Simulation summary

formula, space group, system, functional, result
hexagonal ordered Ta0.5Nb0.5N, "P-6, hexagonal", under biaxial strain of -0.5% in the (0001) plane, PBEsol, strain energy per atom 1.279 meV per atom; mean in-plane stress σ∥ (positive = tensile) -3.353 GPa
alpha-lithium oxide, -, "ε_biax = +3.6% in the (001) plane, all other strains zero", rigid-ion Morse (force field), strain energy per atom 16.54 meV per atom; mean in-plane stress σ∥ (positive = tensile) 8.151 GPa
ε-iron monosilicide, -, "+1.6% [111] uniaxial strain, lateral dimensions fixed", PBEsol, strain energy per atom 3.681 meV per atom; uniaxial tensile stress (negative in compression) 6.947 GPa
Ca2OsH6, Fm-3m, "+2% biaxial strain in the (110) plane, other dimensions held", PBEsol, strain energy per atom 2.667 meV per atom; mean in-plane stress σ∥ (positive = tensile) 2.852 GPa
monoclinic ordered Sn0.0625Si0.25Ge0.6875, "Pm, monoclinic", under biaxial strain of +2% in the (010) plane, r²SCAN, strain energy per atom 9.274 meV per atom; mean in-plane stress σ∥ (positive = tensile) 3.324 GPa
tetragonal CoNiSi4, "P4/mmm, tetragonal", -0.8% strain applied along the [100] axis, PET-OMAD-S (machine-learned potential), strain energy per atom 0.538 meV per atom; uniaxial tensile stress (negative in compression) -1.708 GPa
CuSnO2, -, "isolated sheet, uniaxial strain of +2% parallel to the shortest primitive vector, no Poisson relaxation", PET-MAD-S 1.6 (machine-learned potential), strain energy per atom 3.459 meV per atom; 2D uniaxial stress σ (positive in tension) 1.499 N/m
monoclinic ordered SnS1.25Se0.75, "Cm, monoclinic", +0.8% strain applied along the [100] axis, PBEsol, strain energy per atom 0.285 meV per atom; uniaxial tensile stress (negative in compression) 0.502 GPa